compound; case; method; remark; result
Ta_W substitutional defect in amorphous W4N; site average; r²SCAN; "not checked against measurements; a learned potential made the glass; sites were chosen for an easy hop of the host's atom"; energy barrier for hopping into an adjacent W vacancy 0.64 eV
Al_W substitutional defect in amorphous Ru46W28N26; site average; RPBE on r2SCAN geometries; "not checked against measurements; a learned potential made the glass; some hops end in hardly any well; only 1 site gave a value; sites were chosen for an easy hop of the host's atom"; "energy barrier for hopping into an adjacent W vacancy 0.54 eV; vacancy-hop activation energy relative to W self-diffusion (migration barrier difference minus binding energy) -0.93 eV"
Ag_W substitutional defect in amorphous WSi2; site average; RPBE on r2SCAN geometries; "not checked against measurements; a learned potential made the glass; other atoms move most in some hops; some hops end in hardly any well; sites were chosen for an easy hop of the host's atom"; energy barrier for hopping into an adjacent W vacancy 0.66 eV
Si on W's site in amorphous WSi2; mean over sites; RPBE on r2SCAN geometries; "not checked against measurements; a learned potential made the glass; the glass settled further at some sites; sites were chosen for an easy hop of the host's atom"; energy barrier for hopping into an adjacent W vacancy 0.91 eV
P_W substitutional defect in amorphous WN; site average; PBEsol on r2SCAN geometries; "not checked against measurements; a learned potential made the glass; some hops don't start from their lowest state; sites were chosen for an easy hop of the host's atom"; energy barrier for hopping into an adjacent W vacancy 0.72 eV
Sn on W's site in amorphous WN; mean over sites; r²SCAN; "not checked against measurements; a learned potential made the glass; sites were chosen for an easy hop of the host's atom"; energy barrier for hopping into an adjacent W vacancy 0.30 eV
Rh on W's site in amorphous W39Si23N38; mean over sites; r²SCAN; "not checked against measurements; a learned potential made the glass; sites were chosen for an easy hop of the host's atom"; energy barrier for hopping into an adjacent W vacancy 1.28 eV
Ru on W's site in amorphous W36Si14N50; mean over sites; RPBE on r2SCAN geometries; "not checked against measurements; a learned potential made the glass; other atoms move most in some hops; the glass settled further at some sites; sites were chosen for an easy hop of the host's atom"; energy barrier for hopping into an adjacent W vacancy 1.05 eV
B_W substitutional defect in amorphous W2N; site average; r²SCAN; "not checked against measurements; a learned potential made the glass; some hops end in hardly any well; some hops don't start from their lowest state; sites were chosen for an easy hop of the host's atom"; energy barrier for hopping into an adjacent W vacancy 1.71 eV